DFT-r2SCAN gives a (001)-oriented surface of beta-Cu$_{4}$Ti (12.8 Å thick layer) a work function of 4.81 eV.
HISS+SOC gives a (11$\bar{2}$0)-oriented surface of Al$_{2}$IrLa (space group R3m, No. 160) (10.9 Å thick layer) a work function of 3.85 eV.
DFT-r2SCAN gives the (110) surface of Co5Si (space group P4/mmm) (9.1 Å film) a work function of 4.64 eV.
MGGAC gives the (010) surface of Y2IrNi (space group Amm2) (7.7 Å film) a work function of 3.29 eV.
DFT-r2SCAN predicts that a (100) film of CoIr$_{2}$Ru (thickness ≈ 8 Å, indexed as {110} in the underlying tetragonal cell, Pt substituted for the outermost Ru) (remark: doubtful) has a work function of 5.17 eV.
DFT-HSE06 predicts that a (11$\bar{2}$0)-oriented surface of Y$_{2}$TeS (space group R3m, No. 160) (7.9 Å thick layer) has a work function of 3.20 eV.
DFT-r2SCAN predicts that a (110)-oriented surface of MoWTa (space group I4mm, No. 107) (13.5 Å thick layer) has a work function of 4.63 eV.
DFT-r2SCAN predicts that a (010)-oriented surface of TiY$_{5}$N$_{6}$ (space group C2/m, No. 12) (5.0 Å thick layer) has a work function of 2.32 eV.